First-principles data

| compound | symmetry | theory | result |
|---|---|---|---|
| CuGa2AsS2 | I-4m2, #119 | DFT (r2SCAN) | pressure derivative of the band gap 48.6 meV/GPa; calculated volume deformation potential of the band gap a_V -3.88 eV; calculated direct band gap deformation potential ∂E_g,dir/∂ln V -3.88 eV; hydrostatic bulk modulus 79.7 GPa |
| chalcopyrite AgAlTe2 | - | r2SCAN+rVV10 | pressure derivative of the band gap 84.5 meV/GPa; calculated volume deformation potential of the band gap a_V -4.22 eV; calculated direct band gap deformation potential ∂E_g,dir/∂ln V -4.22 eV; hydrostatic bulk modulus 50.0 GPa |
| CaIn2SnO6 | R3, #146 | DFT (r2SCAN) | pressure derivative of the band gap 40.0 meV/GPa; calculated volume deformation potential of the band gap a_V -6.23 eV; calculated direct band gap deformation potential ∂E_g,dir/∂ln V -6.16 eV; hydrostatic bulk modulus 156 GPa |
| Cs3TeSe | P-6, #174 | r2SCAN+rVV10 | pressure derivative of the band gap -83.6 meV/GPa; calculated volume deformation potential of the band gap a_V 1.21 eV; calculated direct band gap deformation potential ∂E_g,dir/∂ln V 0.93 eV; hydrostatic bulk modulus 14.5 GPa |
| C15H12O2S | P-1, #2 | r2SCAN+rVV10 | pressure derivative of the band gap -76.4 meV/GPa; calculated volume deformation potential of the band gap a_V 0.89 eV; calculated direct band gap deformation potential ∂E_g,dir/∂ln V 1.10 eV; hydrostatic bulk modulus 11.7 GPa |
| Ba5Ta2O10 | Cmc2_1, #36 | DFT (r2SCAN) | pressure derivative of the band gap -45.8 meV/GPa; calculated volume deformation potential of the band gap a_V 3.25 eV; calculated direct band gap deformation potential ∂E_g,dir/∂ln V 2.65 eV; hydrostatic bulk modulus 70.8 GPa |
| SrGa2P2 | P2/m | DFT (r2SCAN) | pressure derivative of the band gap -26.0 meV/GPa; calculated volume deformation potential of the band gap a_V 1.67 eV; hydrostatic bulk modulus 64.2 GPa |
| MnTi2NbO8 | Cmmm | r2SCAN+U | pressure derivative of the band gap -15.4 meV/GPa; calculated volume deformation potential of the band gap a_V 3.10 eV; calculated direct band gap deformation potential ∂E_g,dir/∂ln V 2.81 eV; fractional change in magnetic moment per fractional change in volume 0.35; hydrostatic bulk modulus 202 GPa |
| SrCa2RhO6 | P2_1/c, #14 | DFT (r2SCAN) | pressure derivative of the band gap 3.4 meV/GPa; calculated volume deformation potential of the band gap a_V -0.36 eV; calculated direct band gap deformation potential ∂E_g,dir/∂ln V -0.36 eV; fractional change in magnetic moment per fractional change in volume 0.12; hydrostatic bulk modulus 105 GPa |
| Pb2Cu(BO3)2 | P2_1/c, #14 | DFT (r2SCAN) | pressure derivative of the band gap -16.4 meV/GPa; calculated volume deformation potential of the band gap a_V 0.94 eV; calculated direct band gap deformation potential ∂E_g,dir/∂ln V 2.76 eV; fractional change in magnetic moment per fractional change in volume 0.03; hydrostatic bulk modulus 57.0 GPa |
| K3Ni2F7 | I4/mmm, #139 | r2SCAN+U | pressure derivative of the band gap 19.3 meV/GPa; calculated volume deformation potential of the band gap a_V -1.24 eV; calculated direct band gap deformation potential ∂E_g,dir/∂ln V -1.27 eV; fractional change in magnetic moment per fractional change in volume 0.04; hydrostatic bulk modulus 64.1 GPa |
| CsAl3(Se2O5)3(SeO3)2 | P-62c | DFT (r2SCAN) | pressure derivative of the band gap 59.2 meV/GPa; calculated volume deformation potential of the band gap a_V -2.22 eV; calculated direct band gap deformation potential ∂E_g,dir/∂ln V -2.30 eV; hydrostatic bulk modulus 37.4 GPa |
| Ba2SrV2O8 | R3m, #160 | DFT (r2SCAN) | pressure derivative of the band gap 14.6 meV/GPa; calculated volume deformation potential of the band gap a_V -1.18 eV; calculated direct band gap deformation potential ∂E_g,dir/∂ln V -1.10 eV; hydrostatic bulk modulus 80.8 GPa |
| AgInCr4Se8 | F-43m, #216 | DFT (r2SCAN) | pressure derivative of the band gap -10.6 meV/GPa; calculated volume deformation potential of the band gap a_V 0.76 eV; calculated direct band gap deformation potential ∂E_g,dir/∂ln V 1.05 eV; fractional change in magnetic moment per fractional change in volume 0.49; hydrostatic bulk modulus 72.1 GPa |
| Ca2CrZrO6 | P2_1/c, #14 | r2SCAN+U | pressure derivative of the band gap 1.7 meV/GPa; calculated volume deformation potential of the band gap a_V -0.30 eV; calculated direct band gap deformation potential ∂E_g,dir/∂ln V -0.13 eV; fractional change in magnetic moment per fractional change in volume 0.42; hydrostatic bulk modulus 179 GPa |
| K4ZnP2 | R-3m | r2SCAN+rVV10 | pressure derivative of the band gap 129 meV/GPa; calculated volume deformation potential of the band gap a_V -2.51 eV; calculated direct band gap deformation potential ∂E_g,dir/∂ln V -2.73 eV; hydrostatic bulk modulus 19.4 GPa |